DFT results

At the r2SCAN+rVV10 shifted to the HSE06 gap level, monoclinic Bi1 La2 S6 Tl3 in C2/m, No. 12 shows a calculated onset–gap separation (E_onset − E_gap) of 0.75 eV, a direct absorption onset at α = 10 μm⁻¹ of 2.82 eV, a direct absorption coefficient at 589 nm of 0.00 per μm and an ideal solar cell efficiency η (thickness L = 0.5 μm, direct absorption) of 7.3 %.

At the r2SCAN shifted to the HSE06 gap level, rhombohedral Nd6 O12 Pu1 in R3̄, No. 148 (remark: 4f levels left out) shows a calculated onset–gap separation (E_onset − E_gap) of 0.63 eV, a direct absorption onset at α = 10 μm⁻¹ of 4.25 eV, a direct absorption coefficient at 589 nm of 0.00 per μm and an ideal solar cell efficiency η (thickness L = 0.5 μm, direct absorption) of 2.5 %.